Simulation summary

PBEsol ΔSCF on r2SCAN+rVV10 geometries gives a C atom (in CH3; bonded to 3 H, and to Si of the surface; one of 2 alike) of reacted InMe3 (split into CH3In (on Si) and 2 × CH3 (on Si)) on Si(100)-(2×1):H with H–Si–Si–H dimers (coverage 0.85 per nm²) (remark: its lab check passed, but had no case like this; other products may be lower) a C 1s binding energy (referenced to the vacuum level of the adsorbate-free surface, calibrated to one measured line) of 288.91 eV.

PBEsol on rescaled r2SCAN geometries gives a self-supporting film (orientation (110), thickness 1.81 nm) of tetragonal MoSi2 (space group I4/mmm) (8 atomic layers, with 5.6 O atoms/nm² adsorbed in an ordered layer on the top face, 300 K, current along [1-10]) (remark: not checked against measurements) a ballistic conductance divided by width (Gb/W) of 6.20 G₀/nm, a ballistic Landauer conductance per cross-sectional area G/A of 0.266 ×10¹⁵ S/m², a ballistic G/A as a fraction of the bulk value of 2.19, a (σ/τ)/(σ/τ)_bulk at equal constant τ of 1.22 and a fraction of the adsorbate-free film's ballistic conductance along the same lattice direction of 0.811.

transition-state theory on optB88-vdW//r2SCAN+rVV10 predicts that the reaction [C2H3O2]* + Hf(MeCp)2Me(OMe) → Me* + [C2H3O2]Hf(MeCp)2(OMe)* (Hf(MeCp)2Me(OMe) = methoxo(methyl)bis(methylcyclopentadienyl)hafnium) at a full inhibitor layer of acetic acid (bound by AcOH + OH* → C2H3O2* + H2O; 6.7 per nm²) on a-HfO2 (6.7 OH/nm²) (1.19 nm² cell, gas at 10 Pa) (remark: not checked against measurements; one patch of a glass that a learned potential made; other bonds change too; with estimated vibrations) has an Arrhenius activation energy at 250 °C, relative to the adsorbed state of 1.98 eV, a log10 of the forward rate constant from the adsorbed state (s⁻¹) at 250 °C of -8.2, a lg(k_rev/s⁻¹), T = 250 °C of 11.0 and a log10 of the forward turnover frequency in s⁻¹ at 250 °C, neglecting the reverse reaction of -12.9.

r2SCAN+rVV10 gives a zero-bias junction of FE Hf0.5Zr0.5O2(001) (Pca2_1) with O-terminated IrO2(100) on both sides (4 cation planes thick, ordered alloy, rutile IrO2 strained to fit the film, abrupt single-domain model, polarization counted from cubic fluorite, polarity named as it started, at the interface that the polarization points toward) (remark: not checked against measurements; the film distorted out of its phase; the film reconstructed here) a N_contacts/A for O(film)–Ir(electrode) of 7.6 per nm², a d_min(O_film–Ir_electrode) of 1.89 Å, a mean contact distance d(O_film–Ir_electrode) of 1.99 Å, a N_contacts/A for Hf(film)–O(electrode) of 5.0 per nm², a d_min(Hf_film–O_electrode) of 2.08 Å and a mean contact distance d(Hf_film–O_electrode) of 2.17 Å.

r2SCAN+rVV10 predicts that tetragonal (P42/nmc) ZrO2 with La on 6.25% of the cation sites and Mo on 3.12% of the cation sites (stress-free, one quasi-random Zr29La2MoO64 cell) has an O effective coordination number of 3.2 and an average bond length lav of O of 2.144 Å.

B3LYP-D4/C-PCM with no outer waters predicts that aqueous [Ir(NH3)6]⁴⁺ (octahedral, doublet) has a length of the N–H bond to the most positive H atom of 1.031 Å, a zero-point energy correction of 627.3 kJ/mol, a ν_sym(Ir–ligand) in the harmonic approximation of 543 cm-1 and a coordination number of iridium of 6.

rev-vdW-DF2 predicts that SiH3SiH2* → SiH3* + SiH2* over the Si-terminated (011) facet of PtSi (b < a < c) (remark: not checked against measurements) has a reaction energy at infinite separation of the adsorbed species of -0.44 eV.

DFT-r2SCAN gives H interstitial in amorphous In-Ga-Zn-O (In:Ga:Zn = 3:2:1) (charge -1, as a hydroxyl whose O is bonded to Ga at 1.99 Å, Ga at 2.04 Å, with the next O 1.8 Å from H) (remark: a learned potential made the glass; this method's wavenumbers just missed their lab check) an O-H stretching vibration wavenumber without anharmonic correction of 3320 cm-1, a bond length d(O-H) of 0.984 Å and a Bader charge of H of 0.58 e.

PBE0-D3(BJ)//ωB97X-D3(BJ) predicts that the gas-phase DEA reaction MoF5(NH2) + e⁻ → MoF4(NH2) + F⁻ (remark: not checked against measurements) has a thermochemical threshold at 0 K of -0.12 eV.

DFT (LDA) gives wurtzite GaN with Zn on 25% of the cation sites and Ti on 25% of the cation sites (stress-free, one quasi-random Ga24Zn12Ti12N48 cell, single domain) (remark: not checked against measurements) a piezoelectric stress coefficient e33 of 1.12 C/m², a piezoelectric stress coefficient e31 of -0.44 C/m², a piezoelectric stress coefficient e15 of -0.23 C/m² and an effective piezoelectric stress coefficient e31,f of a clamped film of -0.92 C/m².

r2SCAN+rVV10 gives the reaction HCl(g) → HCl(surface, split or whole) on β-Si3N4(0001) with 6.0 NH2 and 6.0 NH per nm², after adsorbing 5.3 HCl per nm² (1.50 nm² cell) (remark: not checked against measurements) a mean energy change of the reaction on going from zero to this coverage of -1.11 eV and a mean reaction energy between 4.0 nm⁻² and this coverage of -1.12 eV.

harmonic transition-state theory on r2SCAN+rVV10//rev-vdW-DF2 predicts that CHNC* dissociation into CH* and CN* on Ru(10-11) (remark: the same calculation in rev-vdW-DF2 missed its lab check on barriers) has a lg(k_fwd/s⁻¹) at 200 °C of 10.0, a lg(k_fwd/s⁻¹) at 300 °C of 10.6, a lg(k_fwd/s⁻¹) at 400 °C of 11.0 and a common logarithm of the rate constant of the back reaction in s⁻¹ per site, at 300 °C and unit coverages of -4.6.

r2SCAN+rVV10 predicts that one Pt atom on free-standing monolayer 1H-MoTe2 with one Mo vacancy (remark: not checked against measurements; the atom falls into the opening, which then holds it; a hop in from further out wasn't calculated; leaving the opening costs more) has a barrier to cross the sheet from its landing position of 0.00 eV.

r2SCAN+rVV10 gives a shorted capacitor of polar (Pca21) ZrO2 (111) between V-ended VN(111) electrodes (6 cation planes thick, rock-salt VN strained to fit the film, abrupt single-domain model, polarization counted from cubic fluorite, planes counted from the interface that the polarization points away from) (remark: not checked against measurements; the electrode is strained by up to 6.5%; an electrode reconstructed; the film became distorted at an interface) a Fermi-level density of states of cation layer 1 of 0.14 per eV per cation, a Fermi-level density of states of cation layer 2 of 0.010 per eV per cation, a Fermi-level density of states of cation layer 3 of 0.00075 per eV per cation, a Fermi-level density of states of cation layer 4 of 0.00032 per eV per cation, a Fermi-level density of states of cation layer 5 of 0.0055 per eV per cation and a Fermi-level density of states of cation layer 6 of 0.090 per eV per cation.

scalar-relativistic CCSD(T) predicts that a neutral Zn atom interacting with a neutral Ga atom in vacuum (lowest electronic state found, classical scattering by the repulsive part of the potential, by centre-of-mass energy) (remark: not checked against measurements) has a σm at 100 eV of 3.62 Å².

DFT-r2SCAN gives SiGe (F-43m) with Ga on 1.56% of the Si sites (3.7×10²⁰ cm⁻³) (ordered alloy, periodic array of neutral dopants, at the undoped r2SCAN lattice, no spin-orbit coupling) (remark: not checked against measurements) a number of free holes per dopant atom of 1.

DFT-r2SCAN predicts that an In atom (with a share of the trapped electrons; neighbours O at 2.12, 2.15, 2.18 and 2.32 Å; nearest metal Ga at 2.81 Å; 1.89 Å from the defect) at an O vacancy (charge 0; the missing O was bonded to 1 In and 2 Ga; nearest metals Ga at 1.5 Å, In at 1.9 Å, Ga at 2.7 Å, Zn at 3.2 Å and Zn at 3.3 Å) in amorphous InGaZnO4 with a low mass density of 4.75 g cm⁻³ (remark: such values missed their lab check, which had only other elements; a learned potential made the glass) has a ¹¹⁵In C_Q of 150 MHz and a ηQ of 0.18.

TASK on r2SCAN geometries gives Ge-site P-doped Si3Ge (P-4m2, P/(P+Ge) = 6.25%, N_P = 7.5×10²⁰ cm⁻³) (ordered alloy, periodic array of neutral dopants, at the undoped r2SCAN lattice, no spin-orbit coupling) (remark: not checked against measurements) a cell volume times rms matrix element of the dopant potential between conduction states separated by 0.57 Å⁻¹ and lying 0.21 eV from the band edge of 3 eV Å³.

DFT-r2SCAN gives Ta on the Si site at the Σ11 (113)[1-10] symmetric tilt grain boundary in fluorite CoSi2 (most stable site, one solute atom per 0.94 nm²) a solute-to-nearest-Co distance for the Ta solute of 2.37 Å, a solute-to-nearest-Si distance for the Ta solute of 2.61 Å, a net Bader charge of the Ta solute of 1.35 e, a Hirshfeld magnetic moment of the tantalum solute of 0.00 Bohr magnetons and a Voronoi volume VV of solute Ta of 14.7 Å^3.

PBE0-D3(BJ)//ωB97X-D3(BJ) gives the gas-phase ion-pair formation e⁻ + Mg(thd) → Mg⁺ + thd⁻ + e⁻ (thd: 2,2,6,6-tetramethyl-3,5-heptanedionato) (remark: not checked against measurements) a thermochemical threshold at 0 K of 8.23 eV.

DD-PBE0 on HSE06 geometries predicts that interstitial O in rutile SnO2 (space group P42/mnm) (charge +1, spin 1/2, about C1 symmetry) has a total net spin on oxygen atoms of 1.00 electrons and a total net spin on tin atoms of 0.00 electrons.

ωB97M-V/SMD//B3LYP-D4 predicts that the first transition state in the aqueous cleavage of the Si-O bond of Si-OH at a corner of the cube Si8O12, whose other corners bear H (a cluster model of SiO2) by HF with H3O⁺ (3 further explicit waters, etchant at 1 mol/L, its parts already together, associative path; at this point: Si-F forms and 2 H transfers) has a Wiberg bond order between the central Si and the leaving O of 0.70, an IAO-derived charge of the silicon center of 1.92 e, an IAO atomic charge on the departing O atom of -0.84 e and a Si-F Wiberg bond order (forming bond) of 0.26.

B2GP-PLYP-D3(BJ)//ωB97X-D3(BJ) gives the gas-phase dissociative electron attachment e⁻ + ScHEt2 → ScEt2⁻ + H (remark: not checked against measurements) a thermochemical threshold at 0 K of 2.41 eV.

optB88-vdW//rev-vdW-DF2 gives atomic B adsorbed on Si-terminated C54-TiSi2(111) (remark: the same calculation in rev-vdW-DF2 missed its lab check; the surface itself rearranges) an energy of formation from BH3(g) and H2(g) of -0.64 eV.